Simulation summary

| crystal | symmetry | case | functional | surface energy [J m⁻²] |
|---|---|---|---|---|
| Sn₂HgBi₂ | P-1 | (001)-oriented surface, 11.5 Å thick layer | r2SCAN meta-GGA | 0.4 |